First-principles data

We ran LAK on r²SCAN geometries on a Zn atom (bonded to 4 O; 2.57 Å from the defect) at interstitial H (charge +1; as a hydroxyl; nearest metals Ga at 2.3 Å, Zn at 2.6 Å, Zn at 2.8 Å, Ga at 3.3 Å and In at 3.5 Å) in a-InGaZnO4 (low density, 5.24 g/cc) (remark: such values missed their lab check; a learned potential made the glass) and found that its quadrupole coupling C_Q of ⁶⁷Zn is 13.3 MHz.